Simulation summary

Crystal, Case, Method, Remark, Transition level above valence band of amorphous HfO2 (+4/+3) [eV], Transition level above valence band of amorphous HfO2 (+3/+2) [eV]
V_O + N near the interface of a-HfO2 on a-SiO2, 5.5 Å into the amorphous HfO2 from interface 1, TASK, one site in one model; a metastable level in HSE06; the defect moves or rebonds away from this site; includes a wider rearrangement of the stack; an unsure charge correction; the same calculation in HSE06 missed its lab check, 2.12, 1.04